In-doped polar orthorhombic ZrO2 (Pca2₁) with In on 6.25% of cation sites and charge-compensating vacancies on 1.56% of O sites (film orientation (111), biaxial strain +2%, one Zr30In2O63 SQS, switching path: uniform, via Pbcm, oxygen through the cation planes) was studied in HSE06 on r2SCAN+rVV10 geometries, where its calculated E_gap (at the transition state) equals 4.8 eV. heavily doped CdTe (F-43m) with 3.12% substitution of Cd by Al ([Al] = 4.5×10²⁰ cm⁻³) (ordered neutral dopants, r2SCAN+rVV10 lattice parameters of the pristine host, spin-orbit coupling neglected) was studied in r2SCAN (remark: the same calculation in HSE06 missed its lab check), where its calculated Δ(EC − EV) on doping for the host-like band edges equals -0.020 eV. The band of the bend of SH bonded to three Zn (the higher in wavenumber of 2 such; one mode per cell) at the reacting site after the step S-H* + HfCl4 → S-HfCl3* + HCl on zinc-blende ZnS(110), with one H2S for each top Zn, a third of them split into SH and H (1.2 nm² cell) was studied in PBEsol (remark: not checked against measurements; the product may have lower forms), where its IR intensity per cell with the field normal to the surface equals 0.9 km/mol. Within HSE06, a Si_C-C_i pair in 4H-silicon carbide (4H polytype, charge +1, spin 1/2, on the quasi-cubic site of C, about Cs symmetry, nucleus: Si with 3 C at 1.85 to 1.87 Å and 1 Si at 2.18 Å, 2.93 Å from the atom with the most spin, mean of 2 alike) (remark: this charge is never the stable one; the isotropic part lacks core polarization) is found to have an isotropic ²⁹Si hyperfine parameter A_iso of -56.3 MHz and a b(²⁹Si) (A∥ = a + 2b) of -6.10 MHz. Within r2SCAN, an O atom (bonded to 3 In and 1 Ga; 2.75 Å from the defect) at an O vacancy with one H 3.6 Å away (charge -1; as H on metal; the missing O was bonded to 3 In and 1 Ga; the metals nearest to the vacant site are Ga at 1.3 Å, In at 1.7 Å, In at 2.6 Å, In at 2.6 Å and In at 3.7 Å) in amorphous In-Ga-O with In:Ga = 3:1 (remark: not checked against measurements; a learned potential made the glass; metals trap two of the electrons, and in HSE06 such forms are almost never as stable as charge +1; without the cell's charged background, about 0.2 eV higher per unit of positive charge; with the core hole its sign may differ) is found to have an initial-state O 1s core-level binding energy shift relative to the O average in the defect-free film of 0.00 eV and an O 1s BE shift (initial state only, same atom, defective minus pristine) of -0.02 eV. Within r2SCAN, Nb at the coincidence interface of Ru(0001) with Ti-terminated TiN(111) (one solute atom per 1.01 nm², matched at 16:13 surface cells, rotated by 13.9°, TiN strained by 0.3% and 0.3%) (remark: not checked against measurements; an idealized interface, with no sites tried inside the TiN; the conductor would break within itself first) is found to have a surface segregation energy, substitutional solute in bulk Ru to the TiN fracture surface, negative if bound of 1.90 eV. Within PBEsol on HSE06 geometries, an O vacancy with added 2 F (charge 0; 1.8 Å into the amorphous SiO2 from the interface; nearest its centre are F at 1.0 Å, Si at 1.6 Å and F at 1.8 Å) in a stack of bilayer model 2 of a-SiO2 on top of a-InGaZnO4 (remark: atoms' shifts narrowly missed their lab check; one small model of the interface) is found to have a defect-induced initial-state O 1s CLS of a single atom at 4.5 Å from the centre of the defect of 0.06 eV. antipolar orthorhombic (Pbca) HfO2 doped with 12.5 cat.% Ti (epitaxial constraint: polar phase (111), biaxial strain 0%, orientation of lowest energy for this phase, 1 SQS, Hf28Ti4O64) was studied in PBEsol (remark: not checked against measurements), where its total energy relative to the ferroelectric orthorhombic (Pca2_1) film equals -11.8 meV per formula unit. cleavage of Si3H8* into SiH3SiH2SiH2* and H* on CsCl-structured RuSi(110) with Ru/Si termination and 7.2 preadsorbed Cl per nm² (surface cell area 0.97 nm²) was studied in r2SCAN+rVV10//rev-vdW-DF2 (remark: not checked against measurements; the surface itself rearranges; the layer rearranges into a higher form than its reference, and a lower one may exist; it may split as it lands), where its energy change of the surface reaction, each species adsorbed on its own equals 0.93 eV. An Al_Si-O_N pair in sinoite (disilicon dinitride oxide) (charge -1, spin 1/2, about C1 symmetry, nucleus: Al with 2 O at 1.71 to 1.74 Å and 2 N at 1.83 to 1.84 Å, part of the defect, 3.65 Å from the atom with the most spin) was studied in PBEsol on HSE06 geometries (remark: this charge is never the stable one; the isotropic part lacks core polarization), where its ²⁷Al Fermi contact coupling A_iso equals -0.09 MHz and its ²⁷Al dipolar hyperfine coupling b (A∥ = a_iso + 2b) equals 0.24 MHz. Within r2SCAN+rVV10, the reaction Ga(C2H5)2* + F* → Ga vacancy + GaF(C2H5)2(g) at a top Ga atom (originally bonded to 5 F) on GaF3(01-12) slab at its fivefold-coordinated site (2.01 nm² surface cell) (remark: not checked against measurements; a state may be metastable) is found to have an energy cost of releasing the etch product from the surface into the gas phase of 2.79 eV. A surface Ni atom (bonded to H and 9 Ni, and to S of the adsorbate; 0.1 Å above the adsorbate-free surface's top heavy atom) beside reacted EtSH (split into C2H5S (on Ni) and H (on Ni)) on bare Ni(111) (coverage 1.20 per nm²) was studied in r2SCAN+rVV10 (remark: other products may be lower), where its bond length d(Ni-H) equals 1.67 angstrom, its smallest bonded Ni–Ni distance equals 2.43 angstrom, its longest Ni-Ni bond distance equals 2.57 angstrom and its Ni–S bond length to the adsorbate equals 2.14 angstrom. interstitial H near the interface of Al2O3 on In0.5Ga0.5As(110) (0.2 Å into the amorphous Al2O3 from interface 2, the lower (110) face of In0.5Ga0.5As against Al2O3, bonded to 1 As at charge +1, bonded to 1 Al + 1 Ga at charge -1) was studied in TASK (remark: one site in one model; a metastable level in HSE06; includes a wider rearrangement of the stack; the H stays a proton, with its electrons on the stack's own atoms; the same calculation in HSE06 missed its lab check), where its thermodynamic charge transition level ε(0/-1) referenced to the In0.5Ga0.5As valence band maximum equals 0.06 eV. silver at the Σ11 [1-10](332) symmetrical tilt grain boundary in body-centered cubic molybdenum (occupying Mo lattice sites, 1.07 solutes per nm²) was studied in LAK + Landauer transport (remark: the same calculation in r2SCAN missed its lab check on pure metals' clean boundaries; may not be converged), where its solute-induced increase in specific grain boundary resistance equals -0.058 fΩ m², its resistance–area product (RA) equals 0.899 fΩ m², its 1 − T̄ (T̄ = mean electron transmission probability) equals 51.0 % and its specific Landauer conductance (per unit area) equals 0.5672 ×10¹⁵ S/m². Dissolved La in Re (P63/mmc) was studied in r2SCAN (remark: this method missed its lab check on differences between solutes; may not be converged with the cell's size; this route is in doubt), where its equilibrium activation enthalpy of vacancy-assisted diffusion, with its most stable site as the zero of energy equals 3.86 eV. Within HSE06, a Ge_Si-In_Si pair in diamond cubic silicon (spin state with total moment 1 μB for defect charge 0 and 0 μB for defect charge -1) (remark: the carrier changes its orbital on the way; from an extrapolated curve; such barriers missed their lab check, and real ones can be far lower) is found to have a classical electron trapping barrier from configuration-coordinate potential energy curves, defect charge 0 before capture of 0.94 eV, a Marcus barrier height for electron trapping at the defect with charge 0 of 1.44 eV, a classical barrier to hole trapping by the defect in charge state -1, from configuration-coordinate curves of 0.01 eV and a Marcus barrier height for hole trapping at the defect with charge -1 of 0.00 eV. Within r2SCAN, an excess Si atom in non-crystalline Ru50Ti50 (optimized from starting points in the largest free-volume pockets, avg. over sites) (remark: this method missed its lab check; a learned potential made the glass; the glass settled further at some sites; some hops end in hardly any well; single hops understate the barrier to diffusion) is found to have a smallest single-jump activation barrier of 0.95 eV. Within HSE06, a 2H-decorated Si vacancy near the HfO2/Si(001) interface (3.1 Å deep in Si, interface 1, top HfO2/Si(001) interface) (remark: one site in one model) is found to have a net spin magnetic moment in charge state -1 of 1 Bohr magnetons and a peak single-atom spin from Hirshfeld population analysis, on Si, in the -1 charge state of 0.27 Bohr magnetons. An O atom (bonded to 3 In and 1 Ga; 3.38 Å from the defect) at an O vacancy holding one H (charge -1; as H on metal; the missing O was bonded to 3 In and 1 Zn; nearest metals Zn at 1.7 Å, In at 1.9 Å, In at 2.0 Å, In at 2.4 Å and Ga at 3.7 Å) in non-crystalline In–Ga–Zn oxide with [In]:[Ga]:[Zn] = 2:1:1 was studied in r2SCAN (remark: not checked against measurements; a learned potential made the glass; it may ionize in a larger cell; metals trap two of the electrons, and in HSE06 such forms are almost never as stable as charge +1; without the cell's charged background, about 0.2 eV higher per unit of positive charge; with the core hole its sign may differ), where its initial-state O 1s core-level binding energy shift relative to the O average in the defect-free film equals 0.11 eV and its O 1s BE shift (initial state only, same atom, defective minus pristine) equals -0.11 eV. O_i at a pure-edge threading dislocation with b = 1/3⟨11-20⟩ in GaN (gallium(III) nitride) (No. 186) (Burgers vector 1/3⟨11-20⟩, line along [0001], glide plane (1-100), core structure: 5/7 ring, one defect per 10.4 Å of line) was studied in r2SCAN, where its nearest-neighbor distance of O in bulk, q = 0 equals 1.46 angstrom, its Löwdin atomic charge on O in the bulk (q = 0) equals -0.46 e and its bulk defect relaxation volume (q = 0) equals 10.5 Å³. Within ωB97M-V without VV10//ωB97X-D3(BJ), gaseous La(NEtMe)2(OH) (name: bis(ethylmethylamido)(hydroxo)lanthanum) is found to have a μ_tot of 2.02 D. Within rev-vdW-DF2//r2SCAN+rVV10, the reaction HCl(g) → HCl(surface, split or whole) on (111)-oriented bixbyite Y2O3 hydroxylated to 3.1 bridging OH per nm² and then covered with 0.5 adsorbed HCl per nm² (1.94 nm² surface cell) (remark: not checked against measurements) is found to have an average reaction energy from zero to this coverage of -2.66 eV. the third intermediate in the aqueous cleavage of the Sn-O bond of Sn(OH)3-OSn(OH)3 (a cluster model of SnO2) by HF2⁻ (6 further explicit waters, etchant at 1 mol/L, a path on which the metal first binds the new group; at this point: with the bond whole and a new group other than water on the metal) was studied in B3LYP-D4/C-PCM, where its r(Sn–O_leaving) equals 2.326 angstrom. Within r2SCAN+rVV10, the band of the rock of CH3 bonded to C (4 modes per cell) at the reacting site after the step Ru(dmbd)(CO)3 → Ru(dmbd)(CO)2* + CO* (dmbd = 2,3-dimethylbutadiene) on bare Al(111) surface (cell area 1.1 nm²) (remark: the product may have lower forms) is found to have a weight of the assigned motion in the band of 64 %.